Compound  Case  Method  Remark  Segregation energy from the same sort of site in bulk MoSi2 (negative if bound) (most stable site) [eV]
symmetric [1-10] tilt grain boundary on the (112) plane of C11b MoSi2 containing Mg in place of Mo  solute coverage 1.22 atoms/nm²  GGA-PBEsol  not checked against measurements  -1.32